DFT results

Substitutional titanium on the hafnium site next to an oxygen vacancy in monoclinic HfO2 (space group P21/c) (charge -2, spin 1, on the O site with 4 Hf at a mean 2.20 Å, about C1 symmetry, nucleus: Hf with 7 O at 2.07 to 2.26 Å, 3.39 Å from the atom with the most spin) was studied in HSE06 (remark: hardly checked against measurements for such a metal; the isotropic part lacks core polarization), where its ¹⁷⁷Hf HFC principal value A_ii (lowest in magnitude) equals 3.36 MHz, its hafnium-177 hyperfine interaction tensor eigenvalue with the middle absolute value equals 3.60 MHz and its largest-magnitude principal value of the ¹⁷⁷Hf hyperfine tensor equals 3.83 MHz.